MeOH adsorbed on hydroxylated monoclinic ZrO2(001), with 7.5 bridging OH per nm², coverage 0.93 per nm², intact | r2SCAN+rVV10 | net Bader charge on the adsorbate: 0.02 e | vacuum level shift on adsorption: -0.50 eV
amorphous gallium-zinc oxide (5:1 Ga:Zn), O atom (neighbours Ga at 1.83 Å (which has 4 O), Ga at 1.92 Å (4 O), Ga at 1.96 Å (5 O), Zn at 2.39 Å (5 O); 3.71 Å from the defect) at an O vacancy (charge +2; the missing O was bonded to 3 Ga; nearest metals Ga at 1.9 Å, Ga at 2.6 Å, Ga at 2.8 Å, Ga at 3.0 Å and Ga at 3.0 Å) | HSE06 ΔSCF on r2SCAN geometries (remark: not checked against measurements; a learned potential made the glass; includes a lasting rearrangement of the glass; without the cell's charged background, about 0.2 eV higher per unit of positive charge) | core-level O 1s binding-energy shift (relative to its element's mean in the defect-free film): 0.46 eV
uncovered (0001) face of titanium, C atom (in C3H7Si; bonded to 2 H and Si, and to 3 Ti of the surface; one of 2 alike) of reacted SiMe3Cl (split into C3H7Si (on Ti), 2 × H (on Ti) and Cl (on Ti)), coverage 0.84 per nm² | RPBE ΔSCF on r2SCAN+rVV10 geometries (remark: its lab check passed, but had no case like this; other products may be lower) | core-level C 1s binding energy (from the Fermi level, calibrated to one measured line): 283.61 eV
uncovered (110) face of molybdenum, Si atom (bonded to 2 Cl, and to 3 Mo of the surface) of intact adsorbed SiCl2, coverage 0.89 per nm² | RPBE ΔSCF on r2SCAN+rVV10 geometries (remark: not checked against measurements; at best metastable, as a reacted form is lower) | core-level Si 2p3/2 binding-energy shift (relative to Si bonded to 2 Cl in gaseous SiCl2, after adding the adsorbate-free surface's work function): -4.57 eV
aminated monoclinic HfO2(001) with surface densities of 3.8 bridging NH2/nm² and 3.8 bridging OH/nm², band of the bend of NH bonded to two Hf and Mo (the higher in wavenumber of 2 such; one mode per cell) at the reacting site after the step N-H* + MoO2Cl2 → N-MoO2Cl* + HCl, 1.1 nm² cell | DFT-PBEsol (remark: such values missed their lab check in r2SCAN+rVV10; the product may have lower forms) | harmonic wavenumber: 830 cm-1
the reaction acac* + H2O* → Hacac* + OH* on Rh(100), Hacac: acetylacetone (enol), acac: acetylacetonate | RPBE//rev-vdW-DF2 | activation barrier from the separately adsorbed reactants: 0.52 eV
cubic yttrium(III) oxide (space group No. 206), Al_Y–Si_Y center, charge 0, spin 1/2, on the Y site with 6 O at a mean 2.28 Å and the Y site with 6 O at a mean 2.28 Å, about C1 symmetry, nucleus: Al with 5 O at 1.84 to 2.08 Å, part of the defect, 5.55 Å from the atom with the most spin | PBEsol on HSE06 geometries (remark: this charge is never the stable one; the sign means little, as η is near 1) | quadrupole coupling eQVzz/h of ²⁷Al: -8.56 MHz
reaction Al(CH3)2Cl* → Al(CH3)Cl* + CH3* on Al/Co-terminated CoAl(110) precovered with 6.6 CH3 per nm², 0.91 nm² cell | harmonic transition-state theory on optB88-vdW//rev-vdW-DF2 (remark: the same calculation in rev-vdW-DF2 missed its lab check on clean surfaces' barriers; the layer rearranges into a higher form than its reference, and a lower one may exist; an adsorbed state may be short-lived; the barrier may be too high, as the path starts above the reactants' lowest state; the saddle has no imaginary mode on a rigid slab; may be too fast, as any rise to the separated fragments isn't counted) | log10 of the forward rate constant in s⁻¹ (200 °C): 1.5 | log10 of the forward rate constant in s⁻¹ (300 °C): 3.4 | log10 of the forward rate constant in s⁻¹ (400 °C): 4.8
bilayer of HfSSe (S-Hf-Se from the bottom) on ZrS2 in AbC AcB stacking, sites lettered from the bottom, anions in capitals, strained to a common lattice | DFT (LDA) (remark: not checked against measurements) | valence band maximum relative to the vacuum above: -5.811 eV | conduction band minimum relative to the vacuum above: -5.512 eV
Zr at an Nb site in a-NbN, mean over sites | DFT-r2SCAN (remark: a learned potential made the glass) | Bader charge of Zr: 1.88 e | Bader volume of Zr: 11.9 Å³ | magnetic moment of Zr: 0 μB | distance from Zr to its nearest atom: 2.18 Å
clean Si-Co-Si trilayer-terminated CoSi2(111), W atom (bonded to O and 4 Cl, and to Si and Co of the surface) of intact adsorbed WOCl4, coverage 0.91 per nm² | PBEsol ΔSCF on r2SCAN+rVV10 geometries (remark: its lab check passed, but had no case like this; partly dissociated, with a bond stretched by over 18%; its calibration, in a metal, may not carry over; at best metastable, as a reacted form is lower; less sure for a transition metal in a compound) | core-level W 4f7/2 binding energy (from the Fermi level, calibrated to one measured line): 32.30 eV
non-crystalline In–Ga–Zn oxide with [In]:[Ga]:[Zn] = 3:1:1, O atom (neighbours In at 2.14 Å (which has 5 O), In at 2.32 Å (6 O), In at 2.34 Å (6 O), In at 2.41 Å (6 O)), defect-free, quenched sample 6, 1 eV broadening, energy scale calibrated to ZnO's measured peak | LAK with a full core hole on r2SCAN geometries (remark: such values missed their lab check; a learned potential made the glass) | onset of the O K-edge absorption (where the cross-section reaches 0.25 Mb): 530.78 eV | centroid of the O K-edge absorption (over 528 to 548 eV): 537.83 eV | peak energy of the O K-edge absorption (1st of 2 peaks): 533.5 eV | peak energy of the O K-edge absorption (2nd of 2 peaks): 538.6 eV
Si(111):H (1 H per top Si), etch step H(g) → H (on the site's neighbour Si), with none of the surface's bonds parted (the first reaction of H• near the Ge-Si back bond of (*Si)GeH2(OH)), 1.15 nm² cell | RPBE//r2SCAN+rVV10 (remark: not checked against measurements) | adsorption energy before reaction (negative if bound): 0.07 eV | reaction energy (from the separated reactants to the product): -0.56 eV
the aqueous cleavage of the Si-Si bond of Si(OH)3-SiH2PH2 (a cluster model of phosphorus-doped silicon) by HF, 3 further explicit waters, etchant at 1 mol/L, associative path | ωB97M-V/C-PCM//B3LYP-D4 (remark: this method missed its lab check) | Gibbs energy of the reactant complex relative to the separated reactants (25 °C): 21.8 kJ/mol | Gibbs energy of the first transition state relative to the separated reactants (Si-F forms, 25 °C): 57.8 kJ/mol | Gibbs energy of the first intermediate relative to the separated reactants (adduct, 25 °C): 38.4 kJ/mol | Gibbs energy of the second transition state relative to the separated reactants (Si-Si breaks, 25 °C): 79.5 kJ/mol | Gibbs energy of the second intermediate relative to the separated reactants (with the bond broken and a new group on the center, 25 °C): 61.1 kJ/mol | Gibbs energy of the third transition state relative to the separated reactants (H transfer, 25 °C): 60.9 kJ/mol
RhAl (space group Pm-3m), in tension along [100], other stresses relaxed | DFT-r2SCAN | lowest phonon frequency (over a small supercell's wavevectors without the translations, negative if imaginary, at 20% tensile strain): 1.62 THz | lowest phonon frequency (over a small supercell's wavevectors without the translations, negative if imaginary, at 25% tensile strain): 1.06 THz
tantalum disilicide (TaSi2) (space group No. 180), Cl diffusing interstitially, at the highest saddle for diffusion within the (001) plane, Cl next to 2 Si and 3 Ta, host Si displaced off the lattice sites | DFT-r2SCAN | shortest Cl-Si distance: 2.24 Å | shortest Cl-Ta distance: 2.25 Å | distance of Cl from the nearest ideal Si site (a vacated one): 1.45 Å | length of Cl's hop: 2.60 Å